Computed values

Compound, System, Method, Remark, ¹¹⁵In NMR quadrupolar coupling parameter C_Q [MHz]
amorphous InGaZnO4 of low density (4.75 g/cm³), "In atom (bonded to 6 O at 2.10 to 2.65 Å), defect-free, quenched sample 2", r2SCAN with semicore states, "such values missed their lab check, which had only other elements; a learned potential made the glass", 324